At the HSE06-D3(BJ) on r2SCAN+rVV10 geometries level, a ZrSSe (S-Zr-Se from the bottom) on HfSe$_2$ bilayer as its top layer slides from the AbC AcB into the AbC BaC stacking (stacking written from the bottom layer up, anion sites capitalized, lattice mismatch fully accommodated by strain) (remark: not checked against measurements) shows a change in the electrostatic potential offset (upper vacuum plateau minus lower) of -49.1 mV and a 2D ferroelectric polarization (half the magnitude of the out-of-plane dipole change per area on switching) of 0.217 pC/m. At the HSE06-D3(BJ) on r2SCAN+rVV10 geometries level, a bilayer of GaSe-type Ga2SSe (S-Ga-Ga-Se from the bottom) on PtSe2 sliding from AbC AbbA to AbC BccB stacking (stacking written from the bottom layer up, anion sites capitalized, lattice mismatch fully accommodated by strain) (remark: not checked against measurements) shows a change in the electrostatic potential offset (upper vacuum plateau minus lower) of -71.4 mV and a 2D ferroelectric polarization (half the magnitude of the out-of-plane dipole change per area on switching) of 0.316 pC/m.